Calculated properties

Crystal  Functional  Heat of formation [eV per atom]  expt.
CsCl-type TiC  DFT-r2SCAN  0.29  TiC (NaCl type, Fm-3m): formation enthalpy -185 kJ/mol (298 K)